Formula	Symmetry	Case	Functional	Remark	Result	experiment
rocksalt InN (001) surface	-	4.7-Å-thick slab	LDA	doubtful	E_vac − EF 4.61 eV	-
SnSiO4	C2221, no. 20	-	MACE-MPA-0+D3(BJ) (machine-learned potential)	-	lowest zone-centre optic mode frequency (negative when imaginary) 66.63 1/cm	-
NiO	R-3m	-	PBEsol	-	unit-cell parameter a 2.925 Å; length of lattice vector c 7.076 Å	a = 4.18 Å (NaCl type, rhombohedrally distorted)
W2MoGe2Si4 (010) surface	Imm2, no. 44	4.9-Å-thick slab	r2SCAN	doubtful: it includes the strain energy of another functional's geometry	specific surface energy 2.19 J m⁻²	-
Zr2N (001) surface	P42/mnm, no. 136	4.9-Å-thick slab	PBEsol	-	specific surface energy 2.38 J m⁻²	-
TaVC	P3m1, no. 156	-	PBEsol	-	lowest zone-centre optic mode frequency (negative when imaginary) 183.9 1/cm	-
CdP2 (010) surface	Pna21, no. 33	5.5-Å-thick slab	r2SCAN	-	specific surface energy 0.75 J m⁻²	-
CoFe (100) surface	Cmmm, no. 65	5.6-Å-thick slab	LDA (VWN)	-	density of states within about 0.2 eV of the Fermi energy 1.216 states/eV per atom; DOS spin polarization near EF -56.72 %; maximum site-projected spin moment 2.807 μB	-
Mn2PtNi9	P4/mmm, no. 123	-	PBE	-	density of states within about 0.4 eV of the Fermi energy 1.217 states/eV per atom; DOS spin polarization near EF -26.19 %; maximum site-projected spin moment 3.356 μB	-
HfZrS4	C2/m	-	LDA	-	theoretical minimum vertical band gap 0.602 eV	-
anti-rutile Ti2N	-	neutral hydrogen interstitial, supercell of 24 atoms, under titanium-rich conditions	SevenNet-l3i5 (machine-learned potential)	-	defect formation energy -0.08 eV	-
GeP	-	2D slab	HSE06	-	electron affinity 3.69 eV	-
Ge2BiSbTe5	R3m, no. 160	scandium-for-bismuth substitution, site fraction 1/4	optB88-vdW	doubtful: it includes the strain energy of another functional's geometry	ΔE_sub -2.43 eV	-
GaVC2	P63mc, no. 186	-	PBEsol	-	lowest zone-centre optic mode frequency (negative when imaginary) 78.10 1/cm	-
Nb2C	Pnma	neutral Nb vacancy (site 1 of 2), 24-atom cell, C-rich	MACE-MPA-0 (machine-learned potential)	-	defect formation energy 3.19 eV	-
Mn2ZnAl (110) surface	P4/mmm, no. 123	7.7-Å-thick slab	LDA	doubtful: it includes the strain energy of another functional's geometry	specific surface energy 2.18 J m⁻²	-
Zn2Hg2S3Se	Pmm2, no. 25	neutral sulfur antisite on the selenium site, 32 atoms per supercell	HSE06@PBE	-	theoretical largest spacing between adjacent energy levels near the Fermi level 1.187 eV; theoretical ε(lowest unoccupied) − ε(highest occupied) 1.187 eV	-
Mo4S3Se5	Pm	-	HSE06@PBE	-	theoretical band gap 1.27 eV	-
Si3GeC2O4	C2, no. 5	-	rSCAN	doubtful: it includes the strain energy of another functional's geometry	enthalpy of mixing ΔH_mix from the I-4m2 end members Ge2CO2 and Si2CO2 -1.149 meV per atom	-
TaVN2	P3, no. 143	neutral vanadium monovacancy (site 3 of 3), 36 atoms per supercell	r2SCAN	-	density of states within about 0.4 eV of the Fermi energy 0.246 states/eV per atom	-
B2 ScAl	Pm-3m	In substituting for Al, 1 in 16	PBE	-	ΔE_sub 0.24 eV	-
Ga6Te4SeS	-	sheet	PBEsol	-	electron affinity 3.61 eV	-
GeSiCSn (11-20) surface	R3m, no. 160	5.6-Å-thick slab	PBE	-	density of states within about 0.2 eV of the Fermi energy 0.423 states/eV per atom	-
ZnCr2O4	I41/amd, no. 141	phosphorus-for-oxygen substitution, site fraction 1/16	r2SCAN+rVV10	-	theoretical largest spacing between adjacent energy levels near the Fermi level 0.920 eV; theoretical ε(lowest unoccupied) − ε(highest occupied) 0.528 eV	-
ZnTiO2Cl2	Pmm2, no. 25	2D slab, 3 ML	PBE+D3(BJ)	doubtful	electron affinity 5.28 eV	-
anatase TiO2 (110) surface	-	6.7-Å-thick slab	HSE06	-	theoretical band gap 3.69 eV	bulk TiO2 (anatase, I41/amd): band gap = 3.18 eV
SnSi4Ge2C3	Cm, no. 8	-	PET-OMAD-S (machine-learned potential)	-	V/N 15.1 Å3/atom	-
NiGe	Pmmn	(010) surface, 8.4 Å film	PBEsol	doubtful: it includes the strain energy of another functional's geometry	specific surface energy 1.45 J m⁻²	-
6H-SiC	-	phosphorus-for-silicon substitution (site 3 of 3), 4.17% P doping	PBE	doubtful	total spin moment ms of the cell 0.315 μB; maximum site-projected spin moment 0.011 μB	-
GaAlNAs	P3m1, no. 156	neutral aluminum antisite on the gallium site, 36-atom cell, μi = μi(pure element)	PBE	-	defect formation energy -0.74 eV	-
Sc2TaNbO8	Immm, no. 71	-	PBEsol	doubtful: the cell and its end members may not have kept one structure	enthalpy of mixing ΔH_mix from the Cmmm end members ScTaO4 and ScNbO4 0.153 meV per atom	-
BN	-	O substituting for N in a sheet, 1 in 16	r2SCAN+D3(BJ)	-	E_vac − EF 1.05 eV	-